r2SCAN gives the neutral point defect v$_{Co}$ (next to 8 Co and 4 Ir) in TiIrCo$_{6}$ (space group P4/mmm) (32-atom supercell) (remark: doubtful) an average outward displacement of the defect's nearest neighbors of -0.031 angstrom and a maximum host-atom displacement of 0.092 angstrom. r2SCAN gives a neutral Zn vacancy in NiCuZnAl (space group P4mm) (32-atom cell) an average outward displacement of the defect's nearest neighbors of -0.033 angstrom and a maximum host-atom displacement of 0.115 angstrom. PBEsol gives a neutral Co-on-Zr antisite in Zr2CoNi3Si4 (space group P-4m2) (40-atom cell) an average outward displacement of the defect's nearest neighbors of -0.024 angstrom and a maximum host-atom displacement of 0.131 angstrom. PBEsol predicts that a neutral Mg-on-V antisite in Mg2VO3 (space group C2/m) (48-atom cell) has an average outward displacement of the defect's nearest neighbors of -0.027 angstrom and a maximum host-atom displacement of 0.213 angstrom. r2SCAN gives a neutral tellurium vacancy (VTe) (site 1 of 2) in Y4SiPTe2 (space group P2/m) (32-atom cell) an average outward displacement of the defect's nearest neighbors of -0.011 angstrom and a maximum host-atom displacement of 0.036 angstrom. r2SCAN predicts that the neutral point defect In$_{Ga}$ (site 2 of 2) in In$_{3}$Ga$_{2}$Al$_{2}$P$_{7}$ (space group R3m) (42-atom supercell) has an average outward displacement of the defect's nearest neighbors of 0.141 angstrom and a maximum host-atom displacement of 0.154 angstrom. r2SCAN predicts that the neutral point defect v$_{Cr}$ (site 1 of 2) in Cr$_{5}$MnSi$_{2}$ (space group P$\bar{4}$m2) (32-atom supercell) (remark: doubtful) has an average outward displacement of the defect's nearest neighbors of -0.021 angstrom and a maximum host-atom displacement of 0.142 angstrom. r2SCAN predicts that the neutral point defect v$_{Ti}$ (site 1 of 2) in Ti$_{3}$CrN$_{4}$ (space group Pmmm) (32-atom supercell) has an average outward displacement of the defect's nearest neighbors of 0.053 angstrom and a maximum host-atom displacement of 0.091 angstrom.